Sn3Br4I2 in P-3m1, no. 164, (0001) biaxial strain, ε = +2%; r2SCAN (remark: doubtful: the result may have an error that comes from the set-up or the analysis); electron band mass: 0.60 m_e
Ca4Hf3O10 in I4/mmm, on the lattice of Sr4Hf3O10; mBJ; electron band mass: 0.74 m_e
CsMg3CdSb3 in Pmm2, no. 25; r2SCAN+D3(BJ); electron band mass: 0.24 m_e
CaSnTeO6 in P312, no. 149, +2% [1-100] uniaxial strain; PBEsol; electron band mass: 0.40 m_e
Mn2GeCl6 in C2/m, no. 12, lattice fixed to that of Mn2GeBr6; r2SCAN+rVV10 (remark: doubtful); electron band mass: 1.30 m_e
Li2GeTe3 in Cc, no. 9; PBEsol; electron band mass: 0.53 m_e
zinc blende GaN, +1.6% [110] uniaxial strain; GLLB-SC; electron band mass: 0.18 m_e; vs measured: unstrained GaN (zincblende, F-43m): electron mass 0.15 m_e (band edge)
KNaZn3O4 in Cm, no. 8, (001) biaxial strain, ε_∥ = +2.25%, ε_⊥ = 0; r2SCAN; electron band mass: 0.28 m_e
AgAlS2 in Pna21, +3% uniaxial strain along [001]; r2SCAN+SOC; electron band mass: 0.24 m_e
NbSeBr2 in C2, no. 5; r2SCAN+D3(BJ) (remark: doubtful); electron band mass: 1.40 m_e
Ge2N2O in Cmc2_1, no. 36, -1% [010] uniaxial strain; mBJ; electron band mass: 0.39 m_e
CsRbAgP in P21/m; PBEsol (remark: doubtful); electron band mass: 0.39 m_e
C12H8N2O4 in P-1, no. 2, 2 GPa; HSEsol; electron band mass: 0.86 m_e
PbPtO3 in Cmcm, on the lattice of BaPtO3; LMBJ; electron band mass: 0.80 m_e
InAl4PSb4 in I-4, no. 82, 1 GPa; TASK; electron band mass: 0.30 m_e
Ag2InAlS2TeSe in P1, no. 1; PBEsol; electron band mass: 0.11 m_e